DFT results

wurtzite gallium phosphide(11$\bar{2}$0), film thickness 9.6 Å by PBEsol → average nearest-neighbor distance 2.328 angstrom, film thickness (nucleus to nucleus) 8.020 angstrom, separation of the closest pair of atoms 2.293 angstrom
4H-silver(0001) [P6$_3$/mmc], film thickness 12.1 Å by PBE → average nearest-neighbor distance 2.917 angstrom, film thickness (nucleus to nucleus) 9.655 angstrom, separation of the closest pair of atoms 2.917 angstrom